Q: What does r2SCAN give for Ca3Pd2Sn3 (C2/m)?
A: The imaginary dielectric function ε_2 (interband only) at 3 eV is 7.6 and the imaginary dielectric function ε_2 (interband only) at 5 eV is 6.3.

Task: estimate the r2SCAN result for BaSr2LaPd (P4/mmm).
Answer: imaginary dielectric function ε_2 (interband only) at 0.5 eV 49, imaginary dielectric function ε_2 (interband only) at 0.75 eV 30, imaginary dielectric function ε_2 (interband only) at 1 eV 24, imaginary dielectric function ε_2 (interband only) at 1.25 eV 19, imaginary dielectric function ε_2 (interband only) at 1.5 eV 15 and imaginary dielectric function ε_2 (interband only) at 2 eV 11

Q: What does r2SCAN give for CoRh4Zn2Sn (P4/mmm)?
A: The imaginary dielectric function ε_2 (interband only) at 0.5 eV is 31, the imaginary dielectric function ε_2 (interband only) at 0.75 eV is 31, the imaginary dielectric function ε_2 (interband only) at 1 eV is 37, the imaginary dielectric function ε_2 (interband only) at 1.25 eV is 32, the imaginary dielectric function ε_2 (interband only) at 1.5 eV is 27 and the imaginary dielectric function ε_2 (interband only) at 2 eV is 25.

Task: estimate the r2SCAN result for TaMnNi2 (P4/mmm).
Answer: imaginary dielectric function ε_2 (interband only) at 0.5 eV 25, imaginary dielectric function ε_2 (interband only) at 0.75 eV 29, imaginary dielectric function ε_2 (interband only) at 1 eV 30, imaginary dielectric function ε_2 (interband only) at 1.25 eV 33, imaginary dielectric function ε_2 (interband only) at 1.5 eV 36 and imaginary dielectric function ε_2 (interband only) at 2 eV 29

Task: estimate the r2SCAN result for Ca2Au4Ga3Sb (P-4m2).
Answer: imaginary dielectric function ε_2 (interband only) at 3 eV 11 and imaginary dielectric function ε_2 (interband only) at 5 eV 6.6

Q: What does r2SCAN give for TaPd5Zn (P4/mmm)?
A: The imaginary dielectric function ε_2 (interband only) at 0.5 eV is 8.3, the imaginary dielectric function ε_2 (interband only) at 0.75 eV is 7.6, the imaginary dielectric function ε_2 (interband only) at 1 eV is 7.6, the imaginary dielectric function ε_2 (interband only) at 1.25 eV is 14, the imaginary dielectric function ε_2 (interband only) at 1.5 eV is 18 and the imaginary dielectric function ε_2 (interband only) at 2 eV is 36.

Q: What does r2SCAN give for DyPt2Si2 (I4/mmm)?
A: The imaginary dielectric function ε_2 (interband only) at 0.5 eV is 42, the imaginary dielectric function ε_2 (interband only) at 0.75 eV is 41, the imaginary dielectric function ε_2 (interband only) at 1 eV is 29, the imaginary dielectric function ε_2 (interband only) at 1.25 eV is 22, the imaginary dielectric function ε_2 (interband only) at 1.5 eV is 19 and the imaginary dielectric function ε_2 (interband only) at 2 eV is 12.

Q: What does r2SCAN give for MoNi2Ir (I-4m2)?
A: The imaginary dielectric function ε_2 (interband only) at 0.5 eV is 50, the imaginary dielectric function ε_2 (interband only) at 0.75 eV is 49, the imaginary dielectric function ε_2 (interband only) at 1 eV is 50, the imaginary dielectric function ε_2 (interband only) at 1.25 eV is 40, the imaginary dielectric function ε_2 (interband only) at 1.5 eV is 42 and the imaginary dielectric function ε_2 (interband only) at 2 eV is 37.

Task: estimate the r2SCAN result for Ag3Al4 (R-3m).
Answer: imaginary dielectric function ε_2 (interband only) at 3 eV 10 and imaginary dielectric function ε_2 (interband only) at 5 eV 2.7

Q: What does r2SCAN give for Pt5CdAs (P4/mmm)?
A: The imaginary dielectric function ε_2 (interband only) at 3 eV is 13 and the imaginary dielectric function ε_2 (interband only) at 5 eV is 6.3.

Task: estimate the r2SCAN result for Y2Cu2Sn (Immm).
Answer: imaginary dielectric function ε_2 (interband only) at 3 eV 8.6 and imaginary dielectric function ε_2 (interband only) at 5 eV 7.2

Q: What does r2SCAN give for Zr3Cu3O (Fd-3m)?
A: The imaginary dielectric function ε_2 (interband only) at 3 eV is 11 and the imaginary dielectric function ε_2 (interband only) at 5 eV is 6.3.